Calculations on an O atom (bonded to S, and to Hf of the surface; one of 2 alike) of intact adsorbed SO2 on hydroxylated monoclinic HfO2(-111) surface (2.3 terminal OH/nm², 2.3 bridging OH/nm²) (coverage 0.76 per nm²) with HSE06 ΔSCF on r²SCAN+rVV10 geometries (remark: its lab check passed, but had no case like this) yield an O 1s binding energy (referenced to the vacuum level of the adsorbate-free surface, calibrated to one measured line) of 536.78 eV and a binding energy offset of the oxygen 1s photoemission peak from the substrate's own peak of 1.59 eV.
With HSE06 ΔSCF on r²SCAN+rVV10 geometries, we obtain for an O atom (in a molecule with no bond to the surface; bonded to C; one of 2 alike) of intact adsorbed RuCpEt(CO)2 on α-cristobalite SiO2(101) surface with 4.9 single silanol groups per nm² (coverage 0.61 per nm²) (remark: its lab check passed, but had no case like this) an O 1s binding energy (referenced to the vacuum level of the adsorbate-free surface, calibrated to one measured line) of 539.12 eV and a binding energy offset of the oxygen 1s photoemission peak from the substrate's own peak of 1.17 eV.